[r²SCAN ΔSCF on r²SCAN+rVV10 geometries] O(2×1)/Mo(110) with threefold-hollow adsorption at θ_O = 0.5, surface Mo atom (bonded to O and 10 Mo, and to Cl of the adsorbate; 1.1 Å below the adsorbate-free surface's top heavy atom; one of 2 alike) beside intact adsorbed MoCl5, surface coverage 0.89 nm⁻² (remark: its lab check passed, but had no case like this; partly dissociated, with a bond stretched by over 18%; at best metastable, as a reacted form is lower): core-level Mo 3d5/2 binding energy (from the Fermi level, calibrated to one measured line) = 228.15 eV, core-level Mo 3d5/2 binding-energy shift (relative to the substrate's own line) = 0.25 eV, initial-state part of the Mo 3d5/2 shift (relative to the substrate's own line) = 0.40 eV, final-state (screening) part of the Mo 3d5/2 shift (relative to the substrate's own line) = -0.15 eV